Computed values

With r2SCAN meta-GGA, we obtain for an In atom (with a share of the trapped electrons; neighbours O at 2.17, 2.26, 2.27 and 2.43 Å; nearest metal Zn at 2.80 Å; 1.64 Å from the defect) at an O vacancy (charge 0; the missing O was bonded to 1 In and 2 Zn; nearest metals Zn at 1.6 Å, In at 1.6 Å, Zn at 1.9 Å, Ga at 3.4 Å and Ga at 3.6 Å) in amorphous 1:2:1 indium-gallium-zinc oxide (remark: a learned potential made the glass) a s-electron gain inside the atomic sphere vs. the same atom with no defect of 0.15.
With r2SCAN meta-GGA, we obtain for an In atom (with a share of the trapped electrons; neighbours O at 2.09, 2.17, 2.17, 2.23 and 2.35 Å; nearest metal Ga at 2.73 Å; 4.86 Å from the defect) at interstitial H (charge -1; as a hydroxyl; nearest metals Ga at 2.4 Å, Ga at 2.5 Å, Ga at 2.5 Å, In at 2.9 Å and Ga at 3.2 Å) in a-In-Ga-O (cation ratio In:Ga = 1:2) (remark: a learned potential made the glass; metals trap two of the electrons, and in HSE06 such forms are almost never as stable as charge +1) a s-electron gain inside the atomic sphere vs. the same atom with no defect of 0.07.
Calculations on an In atom (with a share of the trapped electrons; neighbours O at 2.16, 2.16, 2.20 and 2.29 Å; nearest metal Ga at 2.91 Å; 1.46 Å from the defect) at an O vacancy (charge 0; the missing O was bonded to 2 In and 1 Ga; nearest metals In at 1.5 Å, In at 1.8 Å, Ga at 2.2 Å, In at 3.6 Å and Ga at 3.7 Å) in amorphous 3:2:1 indium-gallium-zinc oxide with r2SCAN meta-GGA (remark: a learned potential made the glass; the structure isn't a minimum in HSE06) yield a s-electron gain inside the atomic sphere vs. the same atom with no defect of 0.10.
Calculations on an In atom (with a share of the trapped electrons; neighbours O at 2.16, 2.24, 2.26 and 2.27 Å; nearest metal In at 2.87 Å; 1.71 Å from the defect) at an O vacancy with one H 2.6 Å away (charge -1; as H on metal; the missing O was bonded to 3 In; the metals nearest to the vacant site are In at 1.7 Å, In at 1.8 Å, In at 2.3 Å, In at 3.1 Å and Ga at 3.4 Å) in amorphous 2:1:1 indium-gallium-zinc oxide with r2SCAN meta-GGA (remark: a learned potential made the glass; it may ionize in a larger cell; metals trap two of the electrons, and in HSE06 such forms are almost never as stable as charge +1) yield a s-electron gain inside the atomic sphere vs. the same atom with no defect of 0.14.
Calculations on an In atom (with a share of the trapped electrons; neighbours O at 2.17, 2.18, 2.19 and 2.20 Å; nearest metal Ga at 2.63 Å; 1.56 Å from the defect) at an O vacancy (charge 0; the missing O was bonded to 1 In, 2 Ga and 1 Zn; nearest metals In at 1.6 Å, Ga at 1.7 Å, Ga at 2.3 Å, Zn at 2.8 Å and Ga at 3.4 Å) in amorphous 2:3:1 indium-gallium-zinc oxide with r2SCAN meta-GGA (remark: a learned potential made the glass) yield a s-electron gain inside the atomic sphere vs. the same atom with no defect of 0.13.
With r2SCAN meta-GGA, we obtain for a Ga atom (with a share of the trapped electrons; neighbours O at 1.91, 1.93 and 1.98 Å; nearest metal Ga at 2.45 Å; 2.26 Å from the defect) at an O vacancy holding one H (charge -1; as H on metal; the missing O was bonded to 2 In and 2 Ga; nearest metals Ga at 2.3 Å, In at 2.3 Å, Ga at 2.5 Å, In at 2.7 Å and Ga at 2.8 Å) in amorphous In-Ga oxide (In:Ga = 1:1) (remark: a learned potential made the glass; it may ionize in a larger cell; metals trap two of the electrons, and in HSE06 such forms are almost never as stable as charge +1) a s-electron gain inside the atomic sphere vs. the same atom with no defect of 0.14.
With r2SCAN meta-GGA, we obtain for a Ga atom (with a share of the trapped electrons; neighbours O at 1.91, 1.92 and 1.95 Å; nearest metal In at 2.82 Å; 2.52 Å from the defect) at an O vacancy holding one H (charge -1; as H on metal; the missing O was bonded to 2 In, 1 Ga and 1 Zn; nearest metals Zn at 2.0 Å, In at 2.2 Å, In at 2.3 Å, Ga at 2.5 Å and Ga at 3.3 Å) in amorphous 4:1:1 indium-gallium-zinc oxide (remark: a learned potential made the glass; it may ionize in a larger cell; metals trap two of the electrons, and in HSE06 such forms are almost never as stable as charge +1) a s-electron gain inside the atomic sphere vs. the same atom with no defect of 0.09.
Calculations on a Zn atom (with a share of the trapped electrons; neighbours O at 2.00, 2.00 and 2.15 Å; nearest metal Zn at 2.35 Å; 3.92 Å from the defect) at interstitial H (charge -1; as a hydroxyl; nearest metals Zn at 2.2 Å, In at 2.5 Å, Zn at 2.5 Å, Zn at 2.6 Å and Zn at 2.7 Å) in amorphous In-Zn oxide (In:Zn = 1:2) with r2SCAN meta-GGA (remark: a learned potential made the glass; it may ionize in a larger cell; metals trap two of the electrons, and in HSE06 such forms are almost never as stable as charge +1; includes a lasting rearrangement of the glass) yield a s-electron gain inside the atomic sphere vs. the same atom with no defect of 0.09.
Calculations on a Zn atom (with a share of the trapped electrons; neighbours O at 2.03, 2.04 and 2.08 Å; nearest metal Ga at 2.48 Å; 2.61 Å from the defect) at interstitial H (charge -1; as a hydroxyl; nearest metals Zn at 2.4 Å, Zn at 2.5 Å, Zn at 2.5 Å, Zn at 2.6 Å and Ga at 2.8 Å) in a-Ga-Zn-O (cation ratio Ga:Zn = 1:5) with r2SCAN meta-GGA (remark: a learned potential made the glass; metals trap two of the electrons, and in HSE06 such forms are almost never as stable as charge +1; includes a lasting rearrangement of the glass) yield a s-electron gain inside the atomic sphere vs. the same atom with no defect of 0.05.
With r2SCAN meta-GGA, we obtain for an In atom (with a share of the trapped electrons; neighbours O at 2.21, 2.22, 2.25 and 2.36 Å; nearest metal Zn at 2.72 Å; 1.84 Å from the defect) at an O vacancy with one H 3.8 Å away (charge -1; as H on metal; the missing O was bonded to 3 In and 1 Zn; the metals nearest to the vacant site are Zn at 1.8 Å, In at 1.8 Å, In at 2.2 Å, Zn at 2.9 Å and In at 3.2 Å) in a-In-Zn-O (cation ratio In:Zn = 2:1) (remark: a learned potential made the glass; it may ionize in a larger cell; metals trap two of the electrons, and in HSE06 such forms are almost never as stable as charge +1) a s-electron gain inside the atomic sphere vs. the same atom with no defect of 0.15.
Calculations on a Zn atom (with a share of the trapped electrons; neighbours O at 2.05, 2.08 and 2.34 Å; H at 2.16 Å; nearest metal Zn at 2.52 Å; 1.7 Å from the defect) at an O vacancy holding one H (charge -1; as H on metal; the missing O was bonded to 1 In and 3 Zn; nearest metals Zn at 1.7 Å, Zn at 1.9 Å, In at 2.1 Å, Zn at 2.6 Å and Zn at 2.9 Å) in a-In-Zn-O (cation ratio In:Zn = 1:5) with r2SCAN meta-GGA (remark: a learned potential made the glass; it may ionize in a larger cell; metals trap two of the electrons, and in HSE06 such forms are almost never as stable as charge +1) yield a s-electron gain inside the atomic sphere vs. the same atom with no defect of 0.05.
With r2SCAN meta-GGA, we obtain for an In atom (with a share of the trapped electrons; neighbours O at 2.12, 2.13, 2.25, 2.28 and 2.37 Å; nearest metal In at 2.80 Å; 2.38 Å from the defect) at an O vacancy with one H 3.0 Å away (charge -1; as H on metal; the missing O was bonded to 2 In and 1 Zn; the metals nearest to the vacant site are In at 1.4 Å, In at 2.4 Å, Zn at 2.6 Å, Ga at 3.1 Å and In at 3.7 Å) in amorphous InGaZnO4 of low density (4.75 g/cm³) (remark: a learned potential made the glass; metals trap two of the electrons, and in HSE06 such forms are almost never as stable as charge +1) a s-electron gain inside the atomic sphere vs. the same atom with no defect of 0.07.